First-principles data

formula; space group; case; experiment; functional; result
cesium bismuth molybdate (CsBiMo2O8); Pccm; -; -; DFT (r2SCAN); "electron DOS mass 4.83 m_0; lightest principal electron mass 0.48 m_0; vertical energy gap from the conduction band edge to the next band up 0.33 eV; DOS effective mass md* for holes 1.92 m_0; effective hole mass mh* along the direction of smallest mass 0.49 m_0; vertical energy spacing from the valence band edge to the next band below 0.60 eV"
NaSbSe2; Fd-3m; -; NaSbSe2 (Fm-3m): band gap = 1.3 eV (298 K, approximate); DFT (r2SCAN); calculated smallest direct gap 1.40 eV
BaCd2Sb2; P-3m1; -; -; r2SCAN+rVV10; "effective hole mass mh* along the direction of largest mass 0.46 m_0; vertical energy spacing from the valence band edge to the next band below 0.00 eV; minimum energy separation to the next conduction band for states near the CBM 0.76 eV; minimum energy spacing between the highest and second-highest valence bands near the band edge 0.00 eV; mean effective mass m* of the heavier charge carrier 0.29 m_0; contrast between the preferred directions of electrons and holes 5.3"
Nb7Pt; F4132; -; -; DFT (r2SCAN); average volume per atom 17.8 Å3/atom
Na2TiO3; C2/m; -; -; hybrid DFT (HSE06); static relative permittivity 52.2
TiNbCN; P4/mmm; -; -; DFT (PBEsol); "ω_log 30.3 meV; clean-limit London penetration depth 36 nm; clean-limit coherence length 52 nm; relative spread of the superconducting gap Δk across the Fermi surface 31 %; twice the first moment of the Eliashberg function α²F(ω) 1260 meV²"
GePd2Sc; Fm-3m; -; -; DFT (r2SCAN); enthalpy of formation -0.79 eV/atom
AsNa2PZn2; P-6m2; -; -; hybrid DFT (HSE06); calculated energy gap 1.40 eV
bismuth sulfide bromide (BiSBr); Pnma; -; band gap = 1.88 eV (SbSI type); HSE06+D3; calculated energy gap 2.63 eV
K2BrClF2; Cmcm; gap: HSE06, wavelength: 532, thickness: 500; -; an independent-particle absorption spectrum (r2SCAN+rVV10, shifted to HSE06's gap); "calculated offset of the absorption edge above Eg 0.15 eV; index of refraction at 532 nm 1.61; 532 nm birefringence 0.590"
BaAl2Si2O8; C2/c; -; -; hybrid DFT (HSE06); total magnetic moment per atom 0.00 Bohr magnetons per atom
CuH2Ni; R-3m; -; -; DFT (r2SCAN); "frequency of the highest optical mode at q = 0 neglecting LO–TO splitting 982 cm⁻¹; frequency of the lowest-lying optical mode 100 cm⁻¹; H vibrational wavenumber (in phase with its own images) 741 cm⁻¹"